Simulation summary

* GaHg₂Y₃ (P4/mmm): r2SCAN+D3(BJ) D(E) averaged from about 0.2 eV below to about 0.2 eV above EF 0.703 states/eV per atom
* Ni₂PtCo (P4/mmm): r²SCAN D(E) averaged from about 0.2 eV below to about 0.2 eV above EF 0.899 states/eV per atom, avg. Fermi velocity vF 3.366 10⁵ m/s, spin polarization near the Fermi level -68.78 %, highest spin magnetic moment among all atomic sites 2.100 μB
* titanium(IV) selenide (I4₁/amd): r²SCAN D(E) averaged from about 0.2 eV below to about 0.2 eV above EF 0.231 states/eV per atom
* InCuZr (P6₃/mmc), with the lattice vectors of ZrAuIn: r2SCAN+rVV10 D(E) averaged from about 0.2 eV below to about 0.2 eV above EF 0.327 states/eV per atom
* InTi₄C₂Se (P6̄m2): LDA D(E) averaged from about 0.2 eV below to about 0.2 eV above EF 0.267 states/eV per atom
* ZnRh₄La₂Ge₃ (P4̄m2): r²SCAN D(E) averaged from about 0.2 eV below to about 0.2 eV above EF 0.648 states/eV per atom
* AlCoSi (P2₁/m), at 9 GPa: LAK D(E) averaged from about 0.2 eV below to about 0.2 eV above EF 0.435 states/eV per atom
* CsCl-type InRh (Pm3̄m): HSE03 D(E) averaged from about 0.2 eV below to about 0.2 eV above EF 0.510 states/eV per atom, avg. Fermi velocity vF 4.609 10⁵ m/s
* ZrLuPSe (R3m): r²SCAN D(E) averaged from about 0.2 eV below to about 0.2 eV above EF 0.281 states/eV per atom, avg. Fermi velocity vF 3.390 10⁵ m/s, intraband plasma frequency ωp (isotropic average) 2.184 eV, intraband plasma energy for polarisation parallel to the basal plane 2.461 eV, Drude plasma frequency for light polarized along c 1.482 eV, direction-averaged ρλ 45.47 10⁻¹⁶ Ω m²
* CaNbP (P4/nmm), on the lattice of CaZrP: HSE06 D(E) averaged from about 0.2 eV below to about 0.2 eV above EF 0.690 states/eV per atom
* Al₂Y₆O (Fm3̄m): r²SCAN D(E) averaged from about 0.2 eV below to about 0.2 eV above EF 0.862 states/eV per atom
* HfTaCSb (P-6m2): optB86b-vdW D(E) averaged from about 0.2 eV below to about 0.2 eV above EF 0.359 states/eV per atom
* BaIn2 (Imma): HSE06 D(E) averaged from about 0.2 eV below to about 0.2 eV above EF 0.154 states/eV per atom
* Ga₃NAs₂ (Imm2): HLE17 D(E) averaged from about 0.2 eV below to about 0.2 eV above EF 0.023 states/eV per atom
* Co₂CdP₂ (I4/mmm): vdW-DF3-opt2 D(E) averaged from about 0.2 eV below to about 0.2 eV above EF 0.634 states/eV per atom
* BiPbAu (F4̄3m), with the lattice vectors of AuSnBi: PBEsol D(E) averaged from about 0.2 eV below to about 0.2 eV above EF 0.369 states/eV per atom, avg. Fermi velocity vF 8.680 10⁵ m/s